compound, space group, case, method, remark, result
a-InGaZnO (In:Ga:Zn = 3:2:1), -, "O atom (bonded to 2 In, 1 Ga and 1 Zn; 2.76 Å from the defect) at an O vacancy (charge +2; the missing O was bonded to 1 In, 1 Ga and 1 Zn; nearest metals Ga at 2.2 Å, In at 2.5 Å, Zn at 2.6 Å, In at 3.1 Å and Ga at 3.5 Å)", DFT (r2SCAN), "not checked against measurements; a learned potential made the glass; without the cell's charged background, about 0.2 eV higher per unit of positive charge; with the core hole its sign may differ", initial-state O 1s binding-energy shift (relative to its element's mean in the defect-free film) 0.77 eV; initial-state O 1s binding-energy shift (relative to the same atom without the defect) 0.31 eV
Ta at the coincidence interface of Ir(111) with Si-terminated 3C-SiC(111), -, "one solute atom per 0.77 nm², matched at 4:3 surface cells, rotated by 30°, SiC strained by 1.9% and 1.9%", RPBE, "the same calculation in r2SCAN missed its lab check; an idealized interface, with no sites tried inside the SiC; the conductor would break within itself first; includes a transfer of charge that parted faces wouldn't have", Rice-Wang change in the work of separation per solute atom (negative if embrittling) (solute on the SiC fracture surface) 3.62 eV
hexagonal lanthanum oxide, "P3̄m1, no. 164", "substitutional cobalt on the lanthanum site, charge +3, spin 5/2, about Cs symmetry, nucleus: La with 7 O at 2.34 to 2.72 Å, 3.99 Å from the atom with the most spin, mean of 2 alike", r²SCAN on HSE06 geometries, "hardly checked against measurements for such a metal; a lower, rearranged state exists; the isotropic part lacks core polarization", isotropic ¹³⁹La hyperfine coupling a 4.37 MHz; axial ¹³⁹La hyperfine coupling b (A∥ = a + 2b) 1.19 MHz
"near-interface V_O at Si(001)/SiO₂, interface model 3", -, "in the silicon, 0.3 Å away from interface 1", TASK, one site in one model; shallow levels aren't counted, stable charge across the gap of Si 0.00 e
amorphous ternary oxide containing indium and gallium in a mole ratio of 2 to 1, -, "O atom (bonded to 2 In and 1 Ga at 1.93 to 2.15 Å), undefected host, quenched structure no. 8", DFT (r2SCAN), such values missed their lab check; a learned potential made the glass, quadrupole coupling C_Q of ¹⁷O 3.77 MHz; field-gradient asymmetry η 0.58
gaseous FeCpEt(CO)2, -, name: dicarbonyl(cyclopentadienyl)(ethyl)iron, G0W0@ωB97X-D3(BJ)//ωB97X-D3(BJ), not checked against measurements, "binding energy of occupied level 13 (counted from the highest, with levels of like energy grouped) 14.6 eV; binding energy of occupied level 14 (counted from the highest, with levels of like energy grouped) 14.7 eV; binding energy of occupied level 15 (counted from the highest, with levels of like energy grouped) 15.4 eV; binding energy of occupied level 16 (counted from the highest, with levels of like energy grouped) 15.7 eV; binding energy of occupied level 17 (counted from the highest, with levels of like energy grouped) 18.0 eV; binding energy of occupied level 18 (counted from the highest, with levels of like energy grouped) 18.4 eV"
hafnon (hafnium silicate), -, "substitutional boron on the silicon site neighboring substitutional titanium on the hafnium site, charge state -1", DFT (r2SCAN), such values missed their lab check, initial-state O 1s binding-energy shift from the perfect crystal (mean over 2 atoms 1.2 Å from the defect's centre) -0.28 eV; initial-state O 1s binding-energy shift from the perfect crystal (mean over 2 atoms 2.4 Å from the defect's centre) -0.18 eV; initial-state O 1s binding-energy shift from the perfect crystal (mean over 2 atoms 2.6 Å from the defect's centre) -0.73 eV; initial-state O 1s binding-energy shift from the perfect crystal (mean over 2 atoms 2.8 Å from the defect's centre) -0.12 eV; initial-state O 1s binding-energy shift from the perfect crystal (mean over 2 atoms 3.9 Å from the defect's centre) -0.83 eV; initial-state O 1s binding-energy shift from the perfect crystal (mean over 2 atoms 4.4 Å from the defect's centre) -0.28 eV
N₂H₄* + F* -> NH₂NH* + HF* on Ir (100), -, -, harmonic transition-state theory on RPBE//rev-vdW-DF2, a lower minimum lies just before the saddle, "log10 of the forward rate constant in s⁻¹ (200 °C, per site at unit coverages) 13.0; log10 of the forward rate constant in s⁻¹ (300 °C, per site at unit coverages) 13.1; log10 of the forward rate constant in s⁻¹ (400 °C, per site at unit coverages) 13.1"
O-vacancy–2H complex near the interface of an orthorhombic Hf₀.₅Zr₀.₅O₂(100) layer on amorphous SiO₂, -, "d_int = 1.9 Å (in a-SiO₂, from interface #1)", hybrid DFT (HSE06), one site in one model; the passivant doesn't stay bonded at the defect; not checked against measurements, binding energy (positive if bound) relative to 2 separate atoms of interstitial H 2.8 Å into the amorphous SiO2 (Fermi level at mid-gap of orthorhombic Hf0.5Zr0.5O2) 1.09 eV
gaseous SiF2(NiPr2), -, name: (diisopropylamido)difluorosilicon, binary-encounter-Bethe (BEB) theory on G0W0 levels//ωB97X-D3(BJ), not checked against measurements, total electron-impact ionization cross section at 70 eV 23.9 Å²; total electron-impact ionization cross section at 100 eV 23.7 Å²; total electron-impact ionization cross section at 200 eV 19.3 Å²; total electron-impact ionization cross section at 500 eV 11.5 Å²; total electron-impact ionization cross section at 1000 eV 7.04 Å²
Ta₂C (tantalum hemicarbide), "P3̄m1, no. 164", migration of the oxygen interstitial, PBEsol on rescaled r²SCAN geometries, not checked against measurements, migration barrier for diffusion in three dimensions (without zero-point energy) 4.48 eV; migration barrier for diffusion in three dimensions (with zero-point energy from r2SCAN) 4.46 eV
dimerized Si(100)-(2×1) slab with one Si–NH₂ and one Si–H bond per dimer (all Si–NH₂ on the same side of the row), -, "band of the antisymmetric N-H stretch of NH2 bonded to Si (4 modes per cell) at the reacting site before the step N-H* + HfCl4 → N-HfCl3* + HCl, cell covering 1.2 square nanometres", rev-vdW-DF2, not checked against measurements, "infrared intensity (per cell, field normal to the surface) 3.5 km/mol"